{"compound": "GaN(0001):H", "system": "neutral As atom on N's site, H on 3 of every 4 surface atoms, 1.05 nm² slab cell", "method": "rev-vdW-DF2//r2SCAN+rVV10", "remark": "r2SCAN+rVV10 missed its lab check; includes a rearrangement of the surface", "ΔE_seg (L6 → L4), <0 favourable [eV]": -0.35}
{"compound": "clean AlN(0001)-2×2 with Al adatoms", "system": "neutral P atom on N's site, 1.00 nm² cell", "method": "RPBE//r2SCAN+rVV10", "remark": "r2SCAN+rVV10 missed its lab check; includes a rearrangement of the surface", "segregation energy from the sixth atomic layer to the fourth atomic layer (negative if favourable) [eV]": -0.60}